MoSi₂ (No. 139), suspended (110)-oriented film, 2.94 nm in thickness,, 13 atomic layers, with 5.6 N atoms/nm² adsorbed in an ordered layer on the top face, 300 K, current along [1-1-1] | RPBE on rescaled r2SCAN geometries (remark: not checked against measurements) | width-normalised ballistic conductance for a chemical potential shift of -0.2 eV 5.77 G₀/nm | width-normalised ballistic conductance for a chemical potential shift of -0.1 eV 5.64 G₀/nm | width-normalised ballistic conductance for a chemical potential shift of +0.1 eV 7.93 G₀/nm | width-normalised ballistic conductance for a chemical potential shift of +0.2 eV 8.15 G₀/nm
Rh (Fm-3m), free-standing 2.96 nm thick (110) film, 22 atomic layers, 300 K, current along [001] | r²SCAN (remark: not checked against measurements; magnetic here, unlike the bulk, perhaps spuriously; functionals differ widely on its moments) | width-normalised Sharvin conductance G_Sh/W 58.8 G₀/nm | ballistic conductance per unit area 1.54 ×10¹⁵ S/m² | ballistic conductance per unit area normalised by its bulk value 0.648 | CRTA conductivity divided by the bulk value at identical τ 0.468 | majority-spin fraction of the ballistic conductance 61 %
Ni2Al3 (P-3m1), free-standing 0.42 nm thick (10-10) film, 4 atomic layers, both faces Al-terminated, 300 K, current along [0001] | r²SCAN (remark: not checked against measurements; very sensitive to the Fermi level) | width-normalised Sharvin conductance G_Sh/W 0.730 G₀/nm | ballistic conductance per unit area 0.136 ×10¹⁵ S/m² | ballistic conductance per unit area normalised by its bulk value 0.318 | CRTA conductivity divided by the bulk value at identical τ 0.184
WC (No. 187), suspended (0001)-oriented film, 0.71 nm in thickness,, 5 atomic layers, both faces W-terminated, with 6.8 Cl atoms/nm² adsorbed in an ordered layer on the top face, 300 K, current along [11-20] | PBEsol on rescaled r2SCAN geometries (remark: not checked against measurements; the adsorbed atoms are so close that they probably repel and overlap) | width-normalised ballistic conductance for a chemical potential shift of -0.2 eV 4.61 G₀/nm | width-normalised ballistic conductance for a chemical potential shift of -0.1 eV 4.97 G₀/nm | width-normalised ballistic conductance for a chemical potential shift of +0.1 eV 5.13 G₀/nm | width-normalised ballistic conductance for a chemical potential shift of +0.2 eV 5.09 G₀/nm
WSi2 (I4/mmm), free-standing 4.09 nm thick (110) film, 18 atomic layers, 300 K, current along [1-10] | PBEsol + non-self-consistent spin-orbit coupling on rescaled r2SCAN geometries (remark: not checked against measurements) | width-normalised Sharvin conductance G_Sh/W 11.9 G₀/nm | ballistic conductance per unit area 0.225 ×10¹⁵ S/m² | ballistic conductance per unit area normalised by its bulk value 1.70 | CRTA conductivity divided by the bulk value at identical τ 0.960
NbAs (No. 109), suspended (112)-oriented film, 1.81 nm in thickness,, 16 atomic layers, unlike faces with the top one Nb-terminated, 300 K, current along [1-10] | RPBE on rescaled r2SCAN geometries (remark: not checked against measurements; functionals differ widely on its moments) | width-normalised ballistic conductance for a chemical potential shift of -0.2 eV 1.64 G₀/nm | width-normalised ballistic conductance for a chemical potential shift of -0.1 eV 1.71 G₀/nm | width-normalised ballistic conductance for a chemical potential shift of +0.1 eV 2.74 G₀/nm | width-normalised ballistic conductance for a chemical potential shift of +0.2 eV 3.73 G₀/nm
Ti (P63/mmc), free-standing 0.46 nm thick (0001) film, 2 atomic layers, 300 K, current along [11-20] | PBEsol on rescaled r2SCAN geometries (remark: not checked against measurements) | width-normalised ballistic conductance for a chemical potential shift of -0.2 eV 6.03 G₀/nm | width-normalised ballistic conductance for a chemical potential shift of -0.1 eV 7.29 G₀/nm | width-normalised ballistic conductance for a chemical potential shift of +0.1 eV 7.47 G₀/nm | width-normalised ballistic conductance for a chemical potential shift of +0.2 eV 6.78 G₀/nm
Nb (No. 229), suspended (111)-oriented film, 1.82 nm in thickness,, 19 atomic layers, 300 K, current along [10-1] | RPBE on rescaled r2SCAN geometries (remark: not checked against measurements; functionals differ widely on its moments) | width-normalised Sharvin conductance G_Sh/W 15.1 G₀/nm | ballistic conductance per unit area 0.640 ×10¹⁵ S/m² | ballistic conductance per unit area normalised by its bulk value 0.349 | CRTA conductivity divided by the bulk value at identical τ 0.152
AlTi (No. 123), suspended (110)-oriented film, 1.27 nm in thickness,, indices of the four-atom cell, 9 atomic layers, both faces Al-terminated, 300 K, current along [1-10] | r²SCAN (remark: not checked against measurements; a lower magnetic state may have been missed) | width-normalised ballistic conductance for a chemical potential shift of -0.2 eV 11.8 G₀/nm | width-normalised ballistic conductance for a chemical potential shift of -0.1 eV 10.9 G₀/nm | width-normalised ballistic conductance for a chemical potential shift of +0.1 eV 11.1 G₀/nm | width-normalised ballistic conductance for a chemical potential shift of +0.2 eV 11.3 G₀/nm
Al₂Cu (No. 140), suspended (101)-oriented film, 1.12 nm in thickness,, 18 atomic layers, both faces Al-terminated and cut 0.34 Å above the next Cu layer, with 4.3 N atoms/nm² adsorbed in an ordered layer on the top face, 300 K, current along [1-1-1] | RPBE on rescaled r2SCAN geometries (remark: not checked against measurements; partly reconstructed from the ideal cut) | width-normalised ballistic conductance for a chemical potential shift of -0.2 eV 6.60 G₀/nm | width-normalised ballistic conductance for a chemical potential shift of -0.1 eV 6.03 G₀/nm | width-normalised ballistic conductance for a chemical potential shift of +0.1 eV 5.80 G₀/nm | width-normalised ballistic conductance for a chemical potential shift of +0.2 eV 5.81 G₀/nm
Ni (No. 225), suspended (100)-oriented film, 2.94 nm in thickness,, 17 atomic layers, 300 K, current along [001] | GGA-PBEsol (remark: not checked against measurements) | width-normalised ballistic conductance for a chemical potential shift of -0.2 eV 59.2 G₀/nm | width-normalised ballistic conductance for a chemical potential shift of -0.1 eV 61.0 G₀/nm | width-normalised ballistic conductance for a chemical potential shift of +0.1 eV 62.2 G₀/nm | width-normalised ballistic conductance for a chemical potential shift of +0.2 eV 52.9 G₀/nm
Al₃Pd₂ (No. 164), suspended (10-10)-oriented film, 1.17 nm in thickness,, 10 atomic layers, both faces Al-terminated, 300 K, current along [1-210] | RPBE on rescaled r2SCAN geometries (remark: not checked against measurements) | width-normalised Sharvin conductance G_Sh/W 7.09 G₀/nm | ballistic conductance per unit area 0.463 ×10¹⁵ S/m² | ballistic conductance per unit area normalised by its bulk value 0.849 | CRTA conductivity divided by the bulk value at identical τ 0.734